Simulation summary

crystal  space group  system  functional  remark  result
β-Si3N4(0001) with 6.0 NH2 and 6.0 NH per nm²  -  etch step (*N)2(*NH)TiF + HF(g) → (*N)2TiF2···*NH2 (HF adding across the Ti-N back bond (to *NH); Ti in place of the reacting Si atom), 1.50 nm² cell  transition-state theory on HSE06-D3(BJ)//r2SCAN+rVV10 with a ωB97M-V cluster correction  r2SCAN+rVV10 missed its lab check on barriers  log10 of the elementary-step rate per free surface site in s⁻¹ from the gas at p = 1 Torr and T = 250 °C 1.8; log10 of the elementary-step rate per free surface site in s⁻¹ from the gas at p = 1 Torr and T = 600 °C 2.2; common logarithm of the rate coefficient in s⁻¹ for crossing the barrier from the adsorbed state at 25 °C -0.3; common logarithm of the rate coefficient in s⁻¹ for crossing the barrier from the adsorbed state at 250 °C 5.3; common logarithm of the rate coefficient in s⁻¹ for crossing the barrier from the adsorbed state at 600 °C 8.3
monoclinic zirconium dioxide  P2_1/c, #14  F–Ga defect pair (F(O)–Ga(Zr)), charge 0, on the O site with 3 Zr at 2.05 to 2.16 Å, atom: F with 2 Zr at 2.19 to 2.26 Å, 1 Ga at 2.32 Å and 5 O at 2.59 to 2.80 Å, part of the defect  PBEsol ΔSCF on r2SCAN geometries  such values missed their lab check, which had only other elements  F 1s core-level binding energy shift relative to substitutional F on the O site in charge state +1 -0.97 eV
α-cristobalite SiO2(101) with 4.9 single silanols per nm²  -  O atom (in C12H21O5Ti; bonded to 2 O) of the adsorbed product of the step O-Ti(C5Me5)(OMe)2* + O3 → O-Ti(OMe)2(C5Me5O3)* (earlier: Ti(C5Me5)(OMe)3 binds at O-H and loses OMe as MeOH), coverage 0.61 per nm²  r2SCAN ΔSCF on r2SCAN+rVV10 geometries  its lab check passed, but had no case like this; the product may have lower forms  O 1s initial-state shift vs. the substrate line 2.88 eV
indium(III) phosphide  -  P–P defect pair (P(In)–P(In)), charge -2, atom: P with 3 P at 2.16 to 2.23 Å, part of the defect  r2SCAN ΔSCF  such values missed their lab check, which had only other elements; one k-point can split like atoms by about 0.3 eV  P 2p core-level shift relative to the perfect crystal 0.93 eV; initial-state component of the phosphorus 2p XPS chemical shift, referenced to the defect-free host 0.67 eV; screening contribution to the P 2p binding-energy shift with respect to the pristine crystal 0.26 eV
N on O's site near the interface of amorphous Al2O3 on amorphous InGaZn4O7  -  0.0 Å into the amorphous Al2O3 from interface 1, at a site bonded to 2 Al + 2 Zn  HSE06  one site in one model  net spin magnetic moment in charge state -1 0.00 μ_B; shortest bond distance from the N atom, to a neighbouring Al, charge state -1 1.865 Å; IAO charge on the nitrogen atom (q = -1) -1.48 e
rhodium at the Σ5 (310)[001] symmetric tilt grain boundary in bcc molybdenum  -  one solute per 0.78 nm² of boundary area  PBEsol  the same calculation in r2SCAN missed its lab check  solute binding energy at the most stable site relative to a substitutional site in bulk Mo, negative if bound -0.83 eV
polar o-ZrO2 with 6.25% of the cations replaced by In and 1.56% of the O sites left vacant as compensation  -  (111) epitaxial film, biaxial strain of +2%, alloy modelled by one Zr30In2O63 SQS, spatially uniform switching where the spacer layers turn polar and the polar layers turn into spacers  HSE06 on r2SCAN+rVV10 geometries  -  computed energy gap (at the transition state) 5.12 eV
surface Co(CO)3(NO) splitting into Co(CO)2(NO) and CO, all adsorbed, on Al/Co-terminated CoAl(110) precovered with 2.2 CH3CH(CH2)CH3 per nm²  -  surface cell area 0.91 nm²  r2SCAN+rVV10//rev-vdW-DF2  the same calculation in rev-vdW-DF2 missed its lab check on clean surfaces' barriers; any barrier to entering the layer is left out; the saddle is mainly another motion than the bond's breaking; the slab's lower magnetic state isn't used  transition-state energy relative to the gas-phase reactant -3.34 eV
aluminum nitride  -  Ge–Zn defect pair (Ge(Al)–Zn(Al)), spin-1/2 center with charge -1 and roughly C1 symmetry  HSE06  this charge is never the stable one  summed spin population Σρ(Al) 0.18 electrons; summed spin population Σρ(Ge) 0.28 electrons; summed spin population Σρ(N) 0.54 electrons; summed spin population Σρ(Zn) 0.00 electrons
germanium  -  substitutional Cu atom (Cu(Ge)), at the measured lattice, charge -2, spin 1/2, about Cs symmetry, nucleus: Ge with 4 Ge at 2.45 to 2.46 Å, 2.46 Å from the atom with the most spin, mean of 2 alike  HSE06  probably depends on the cell's size; sensitive to the k-mesh; the isotropic part lacks core polarization  ⁷³Ge isotropic HF parameter a -6.35 MHz; ⁷³Ge axial hyperfine parameter b (defined by A∥ = a + 2b) -1.65 MHz
reaction Ru(acac)2(CO)2* → Ru(acac)(CO)2* + acac* on Ru(10-11)  -  acac: acetylacetonate  rev-vdW-DF2  this method puts whole depositions too far uphill  ΔE_rxn (species adsorbed separately) -1.28 eV
ZrO2 in the polar orthorhombic Pca2_1 structure with Mg replacing 3.12% of the cations and O vacancies on 1.56% (compensating) and 3.12% (uncompensated) of the O sites  -  0 GPa, Zr31MgO61 quasirandom supercell, single configuration, single domain, 1-axis on the long axis, 3-axis on the polarization vector as defined from cubic fluorite  HSE06  not checked against measurements; functionals disagree widely  piezoelectric strain constant d33 -1.9 pm/V; d33,f piezo coefficient of a clamped thin film (c-axis direction) -2.83 pm/V
F at the Σ9 (114)[1-10] symmetric tilt grain boundary in fcc Ir  -  substituting for Ir, 3.19 solute atoms per nm²  PBEsol + SOC + Landauer transport  the same calculation in r2SCAN missed its lab check on pure metals' clean boundaries; a lower structure may exist; may not be converged  increase in resistance-area product over the clean boundary 0.158 fΩ m²; AR 0.742 fΩ m²; average electron reflection coefficient 59.1 %; Landauer conductance per unit area 0.7966 ×10¹⁵ S/m²
a 2-atom Re cluster on bare wurtzite ZnO(10-10)  -  unreacted with the surface  HSE06+D3(BJ)//r2SCAN+rVV10  the same calculation in r2SCAN+rVV10 missed its lab check; rests on an intact structure that is metastable against reacting with the surface  energy of the heaped or upright form relative to the flat-lying form 1.05 eV
Si nitride Si-N scission by H3PO4 (Si(OH)3-NHSi(OH)3 cluster, aqueous phase)  -  3 additional explicit H₂O, etchant at 1 mol L⁻¹, associative reaction path  LC-ωPBE-D3(BJ)/SMD//B3LYP-D4  this method missed its lab check  G(first intermediate, adduct) − G(separated reactants) at 25 °C 11.8 kJ/mol; second-intermediate free energy referenced to the free reactants (adduct, 25 °C) 14.5 kJ/mol; ΔG(TS3, Si–N cleavage + H transfer) vs. separated reactants at 25 °C 27.4 kJ/mol
Co adatom on single-layer 1T-HfSe2  -  -  r2SCAN+rVV10  this method missed its lab check on barriers; may depend on the cell and k-mesh; assumes that the spin changes freely along the path; functionals disagree on its spin  Ea for hopping along the fast-diffusion direction 0.763 eV
gas-phase dissociative ionization e⁻ + HfCl2(NMe2) → HfCl2 + NMe2⁺ (rearranged) + 2 e⁻  -  -  B2GP-PLYP-D3(BJ)//ωB97X-D3(BJ)  not checked against measurements; spin-contaminated  thermodynamic threshold energy at 0 K 9.95 eV
a single Pd adatom on Cu(100)  -  -  transition-state theory on RPBE with r2SCAN+rVV10's prefactor  the same calculation in r2SCAN+rVV10 missed its lab check on barriers; the prefactor is assumed, and may be tenfold off  exchange rate per path with a surface atom at 25 °C 0.026 s⁻¹; exchange rate per path with a surface atom at 100 °C 17 s⁻¹; exchange rate per path with a surface atom at 250 °C 29000 s⁻¹; exchange rate per path with a surface atom at 400 °C 1.8e+06 s⁻¹
amorphous InGaO_x (In/Ga = 1/2)  -  O atom (of those within 4 Å) whose 1s level changes most at an O vacancy (charge +2)  r2SCAN  such values missed their lab check; a learned potential made the glass; some sites include a lasting rearrangement of the glass  ¹⁷O NMR quadrupolar coupling magnitude abs(C_Q), averaged over 37 sites 4.87 MHz; smallest magnitude of C_Q = e²qQ/h for ¹⁷O among 37 sites 0.49 MHz; highest absolute value of C_Q(¹⁷O) across 37 sites 7.22 MHz; 1σ spread in the magnitude of C_Q(¹⁷O) across 37 sites 1.80 MHz; magnitude of the ¹⁷O quadrupole coupling constant C_Q (e²qQ/h), mean of 8 sites bonded to 3 Ga 5.94 MHz; ¹⁷O C_Q magnitude (mean of the 5 sites with 2 In and 1 Ga neighbors) 5.94 MHz
interstitial C at the coincidence interface of Si-terminated CoSi2(111) with Ta-terminated WC-type TaN(0001)  -  one solute atom per 0.86 nm², matched at 7:12 surface cells, rotated by 10.9°, TaN strained by -2.2% and -2.2%  r2SCAN  not checked against measurements; an idealized interface, with no sites tried inside the TaN; it's nearly two separate defects in one place; the conductor would break within itself first  free-surface segregation energy from its most stable form, which pushes one Co off its site into an interstice, in bulk CoSi2 (negative if bound) (solute on the TaN fracture surface) -2.68 eV
a bilayer of PtSSe (S-Pt-Se from the bottom) on PtSe2 sliding from AbC AcB to AbC BaC stacking  -  sites lettered from the bottom, anions in capitals, strained to a common lattice  LDA  not checked against measurements; the LDA lacks long-range dispersion  interlayer binding energy in AbC BaC stacking 17.93 meV Å⁻²
GaN/Si3N4 heterostructure formed on the polar surfaces of GaN  -  Ga atom (bonded to 4 N at 1.87 to 1.99 Å; 3.0 Å from the defect's centre; 1.4 Å into the GaN from the interface at the N face (000-1) of GaN) at a Si dangling bond (backed by three N) (charge 0; spin moment 1 μB; 1.0 Å into the amorphous Si3N4 from the interface at the N face (000-1) of GaN) in a stack  HSE06 ΔSCF  atoms' shifts narrowly missed their lab check; one small model of the interface; the mean of any spin-split line  Ga 2p core-level shift relative to the same atom in the defect-free structure -0.01 eV
HfO2  Pca21  In on Hf's site, charge -2, spin 1/2, about C1 symmetry  r2SCAN on HSE06 geometries  this charge is never the stable one; the electron may be partly the host's own  summed spin population Σρ(Hf) 0.17 electrons; summed spin population Σρ(In) 0.40 electrons; summed spin population Σρ(O) 0.43 electrons
bixbyite scandia  -  N in an interstitial position (N(i))  r2SCAN  -  Bader charge on N for defect charge state q = +3 0.43 e; Bader charge on N for defect charge state q = +2 0.10 e; Bader charge on N for defect charge state q = 0 -0.67 e; Bader charge on N for defect charge state q = -1 -1.04 e